First-principles data

compound, case, method, "Bader atomic charge of the Ti atom taking part in the reaction, at the transition state [e]", "Bader atomic charge of the C atom taking part in the reaction, at the transition state [e]", "Bader atomic charge of the S atom taking part in the reaction, at the transition state [e]"
"TiN (100), bare", "reaction CH3S* → CH3* + S* at a full inhibitor layer of methanethiol (bound by MeSH → CH3S* + ½ H2; 6.2 per nm²), in-plane cell area 1.78 nm²", r2SCAN+rVV10, 1.92, -0.25, -0.63